Simulation summary

Task: estimate the PET-OMAD-S (machine-learned potential) result for SnSi7C8 [Pm, no. 6].
Answer: E_f -0.08 eV per atom

Task: estimate the r²SCAN result for Cd4Rh2HgSi [R3m] (remark: doubtful: it includes the strain energy of another functional's geometry).
Answer: E_f -0.03 eV per atom

Q: What does GGA-PBE give for LaBiAl2O6 [P4/mmm, no. 123]?
A: The E_f is -2.67 eV per atom.

Q: What does GGA-PBEsol give for RbLiTa2O6 [R32, no. 155]?
A: The E_f is -2.64 eV per atom.

Task: estimate the PET-OMAD-S (machine-learned potential) result for Zr2SiGe [Immm, no. 71].
Answer: E_f -0.65 eV per atom

Task: estimate the SCAN result for PtCo2Ni [P4/mmm] (remark: doubtful: it includes the strain energy of another functional's geometry).
Answer: E_f -0.18 eV per atom

Q: What does GGA-PBE give for Tb3Fe2GeSi [Pbcm, no. 57]?
A: The E_f is -0.49 eV per atom.

Task: estimate the optB88-vdW result for Pt2PdNiGe4 [Pm, no. 6] (remark: doubtful: it includes the strain energy of another functional's geometry).
Answer: E_f -0.39 eV per atom

Task: estimate the GGA-PBE result for HfTiCr4 [P-3m1, no. 164].
Answer: E_f -0.08 eV per atom

Task: estimate the GGA-PBE result for TiTaN2 [P4/mmm, no. 123].
Answer: E_f -1.33 eV per atom

Task: estimate the GGA-PBEsol result for K2ZnZrS4 [F-43m, no. 216] (remark: doubtful: it includes the strain energy of another functional's geometry).
Answer: E_f -0.96 eV per atom

Q: What does GGA-PBEsol give for Ba2La2MnO6 [I4/mmm, no. 139]?
A: The E_f is -2.71 eV per atom.

Q: What does PET-MAD-S 1.6 (machine-learned potential) give for HfScW2Mo2 [Imm2]?
A: The E_f is -0.09 eV per atom.

Q: What does vdW-DF-cx give for PdAg3 [Pnnm, no. 58] (remark: doubtful: it includes the strain energy of another functional's geometry)?
A: The E_f is -0.02 eV per atom.

Q: What does revPBE give for titanium dioxide [P3121, no. 152]?
A: The E_f is -3.04 eV per atom.
Experiment gives TiO2 (phase not stated) a formation enthalpy of -944.7 kJ/mol, or -3.264 eV/atom (298 K).

Task: estimate the PET-OMAD-S+D3(BJ) (machine-learned potential) result for Al3P2As [Imm2, no. 44].
Answer: E_f -0.46 eV per atom

Task: estimate the SevenNet-0 (machine-learned potential) result for CrFePtNi [Pmm2, no. 25].
Answer: E_f -0.13 eV per atom

Q: What does GGA-PBEsol give for Ti3Hf2Nb3Si8 [Pmm2] (remark: doubtful: it includes the strain energy of another functional's geometry)?
A: The E_f is -0.50 eV per atom.

Task: estimate the SevenNet-0 (machine-learned potential) result for ErNbO4 [I-4m2].
Answer: E_f -3.06 eV per atom

Q: What does PET-OMAD-S (machine-learned potential) give for In4AlSb5 [Imm2, no. 44]?
A: The E_f is -0.08 eV per atom.

Q: What does PBE+SOC give for Si3C2Ge [P3m1, no. 156]?
A: The E_f is 0.20 eV per atom.

Q: What does SCAN give for Pb7S4Se3 [R-3m] (R-3m order with 14% unlike pairs) (remark: doubtful: it includes the strain energy of another functional's geometry)?
A: The E_f is -0.61 eV per atom.

Q: What does GGA-PBE give for PbSnHf2O6 [P4/mmm, no. 123]?
A: The E_f is -2.53 eV per atom.

Task: estimate the MACE-MPA-0 (machine-learned potential) result for GeAs2S2Te2 [Cm, no. 8].
Answer: E_f -0.02 eV per atom